With r2SCAN, we obtain for Y2Ni16Ga (space group R3m, no. 160) an incompressibility of 170 GPa.

With r2SCAN, we obtain for MnCo2 (space group Cmcm, no. 63) an incompressibility of 175 GPa.

Calculations on MgTi2O2(PO4)2 (space group P2_1/c, no. 14) with r2SCAN yield an incompressibility of 113 GPa.

With r2SCAN, we obtain for Ag2CdSiO4 (space group I-4) an incompressibility of 102 GPa.

With r2SCAN, we obtain for Sc3AuAl3Ge2 (space group P-62m, no. 189) an incompressibility of 103 GPa.

With r2SCAN+rVV10, we obtain for CuIn5Se8 (space group P-42m, no. 111) an incompressibility of 37 GPa.

With r2SCAN+U, we obtain for Mg2FeRuO6 (space group R3, no. 146) an incompressibility of 181 GPa.

With r2SCAN, we obtain for MgPt2Al9 (space group I41/amd) an incompressibility of 108 GPa.

With r2SCAN, we obtain for La2TiIr4Si3 (space group P-4m2, no. 115) an incompressibility of 170 GPa.

With r2SCAN, we obtain for La2In3Sn3 (space group Pmmm, no. 47) an incompressibility of 57 GPa.

Calculations on K3TaTeSe3 (space group R3m, no. 160) with r2SCAN+rVV10 yield an incompressibility of 18 GPa.

Calculations on Ca2AgScSe4 (space group P2/m) with r2SCAN yield an incompressibility of 61 GPa.